Q: What does HSE06-D3(BJ)//r2SCAN+rVV10 give for the reaction O-H* + ZnEt2 → O-ZnEt* + C2H6 (ZnEt2 = diethylzinc) at a full inhibitor layer of (dimethylamino)trimethylsilane (bound by SiMe3(NMe2) + H* → SiC3H9* + C2H7N; 2.8 per nm²), less one molecule per cell, on amorphous SiO₂ surface with an OH density of 4.1 nm⁻² (A = 1.45 nm² per cell) (remark: not checked against measurements; one patch of a glass that a learned potential made; the slab has a lower form)?
A: The apparent barrier (transition state vs. separated reactants) is 0.20 eV, the E_a from the adsorbed state is 0.98 eV, the ΔE_r for forming the adsorbed products from the non-interacting reactants is -1.64 eV and the E(separated products) − E(separated reactants) is -1.31 eV.